formula	space group	system	theory	result
V4Rh5	I4/mmm	(110) surface, 11.3 Å film	GGA-PBEsol	WF 4.74 eV
orthorhombic Mg2SSe(100) surface	Pmmn, orthorhombic	9.4-Å-thick slab	r²SCAN	average nearest-neighbor distance 2.537 Å; vertical distance between the film's topmost and bottommost nuclei 7.783 Å; minimum atomic pair distance r_min 2.450 Å